First-principles data

r2SCAN predicts that the neutral point defect Vac_Ge (site 3 of 3) in hexagonal HfMn₆Ge₆ in #191 (39-atom simulation cell, with respect to the elemental phases) has a formation enthalpy of 2.2 eV. PBEsol gives the neutral point defect Vac_Sr in trigonal Na₂SrO₂ in #164 (45-atom simulation cell, with respect to the elemental phases) a formation enthalpy of 7.6 eV. BEEF-vdW gives a neutral Ta interstitial in TaPtTe5 in P21/m (28-atom cell, from the pure elements) (remark: doubtful: it includes the strain energy of another functional's geometry) a formation enthalpy of 2.5 eV. SevenNet-l3i5 (machine-learned potential) predicts that the neutral point defect Vac_Pd (site 1 of 4) in tetragonal Fe₂RhPd₉ in #123 (48-atom simulation cell, with respect to the elemental phases) has a formation enthalpy of 1.2 eV. HSE06 predicts that the neutral point defect Ni_P (10-fold site) in triclinic Ni₁₂P₅ in #2 (P-rich limit, 34-atom supercell) (remark: doubtful: it includes the strain energy of another functional's geometry) has a formation enthalpy of 3.4 eV. r2SCAN+rVV10 gives a neutral In vacancy (next to 4 P) in In2Al3P2Sb3 in Cm (30-atom cell, from the pure elements) (remark: doubtful: it includes the strain energy of another functional's geometry) a formation enthalpy of 4.1 eV. HSE06 gives the neutral point defect Vac_Sn in trigonal Ba₃Sn₂BiO₉ in #164 (30-atom simulation cell, with respect to the elemental phases) (remark: doubtful: it includes the strain energy of another functional's geometry) a formation enthalpy of 10.1 eV. PBEsol predicts that a neutral Sr vacancy in Sr2UCu2S5 in C2/m (30-atom cell, from the pure elements) has a formation enthalpy of 3.8 eV. r2SCAN+rVV10 predicts that a neutral Mo-on-V antisite in V2MoFe in P4/mmm (32-atom cell, from the pure elements) has a formation enthalpy of 0.8 eV. rVV10 predicts that a neutral Te vacancy (next to 3 Ni and 1 Ti) in TiNi2Te3 in P21/m (24-atom cell, from the pure elements) has a formation enthalpy of 2.5 eV. HSE06 gives the neutral point defect Sbᵢ in trigonal LaPtSbO₆ in #149 (54-atom simulation cell, with respect to the elemental phases) (remark: doubtful: it includes the strain energy of another functional's geometry) a formation enthalpy of 2.9 eV. PBEsol gives the neutral point defect Te_Ge in monoclinic LaAgGeTe₃ in #11 (24-atom simulation cell, with respect to the elemental phases) a formation enthalpy of 1.3 eV. r2SCAN gives the neutral point defect Vac_Co (4-fold site) in tetragonal Co₅NiSe₈ in #119 (28-atom simulation cell, with respect to the elemental phases) a formation enthalpy of 0.1 eV. r2SCAN+D3(BJ) gives the neutral point defect Vac_S (site 1 of 7) in monoclinic Nb₂Mo₂S₇Se in #6 (24-atom simulation cell, with respect to the elemental phases) a formation enthalpy of 3.3 eV. r2SCAN+SOC gives a neutral Zr interstitial in HfZr2Pd4As4 in P1 (33-atom cell, from the pure elements) (remark: doubtful: it includes the strain energy of another functional's geometry) a formation enthalpy of -1.6 eV. HSE06 predicts that the neutral point defect Vac_Ca in tetragonal Ca₂RhPt₃Sn₄ in #115 (30-atom simulation cell, with respect to the elemental phases) (remark: doubtful: it includes the strain energy of another functional's geometry) has a formation enthalpy of 3.2 eV. HSE06 predicts that a neutral Zn vacancy in SrMg8Zn4 in C2/m (26-atom cell, from the pure elements) (remark: doubtful: it includes the strain energy of another functional's geometry) has a formation enthalpy of 1.0 eV. PET-MAD-S 1.6 (machine-learned potential) predicts that the neutral point defect Nᵢ in tetragonal Ba₂MgAu₄Si₃ in #115 (40-atom simulation cell, with respect to the elemental phases) has a formation enthalpy of -0.3 eV. HSE06 gives the neutral point defect Vac_W in a sheet of WMoSeTe₃ (36-atom simulation cell, with respect to the elemental phases) (remark: doubtful: it includes the strain energy of another functional's geometry) a formation enthalpy of 4.3 eV. PBEsol gives a neutral Ti vacancy (site 2 of 2) in Ti2V2CrC5 in R3m (40-atom cell, from the pure elements) a formation enthalpy of 7.4 eV. HSE06 gives the neutral point defect Vac_Rh in tetragonal BaRhAl₆ in #123 (32-atom simulation cell, with respect to the elemental phases) (remark: doubtful: it includes the strain energy of another functional's geometry) a formation enthalpy of 3.6 eV. revTPSS gives a neutral Sr vacancy in a sheet of SrGe2As2 (35-atom cell, from the pure elements) (remark: doubtful: it includes the strain energy of another functional's geometry) a formation enthalpy of 3.0 eV. PBEsol gives the neutral point defect In_P (site 1 of 4) in monoclinic ordered In₀.₂₅Al₀.₇₅P in #6 (32-atom simulation cell, with respect to the elemental phases) a formation enthalpy of 3.8 eV. r2SCAN gives the neutral point defect Ti_Al (site 3 of 3) in orthorhombic TiCo₃Al₂ in #65 (36-atom simulation cell, with respect to the elemental phases) (remark: doubtful: it includes the strain energy of another functional's geometry) a formation enthalpy of 0.3 eV.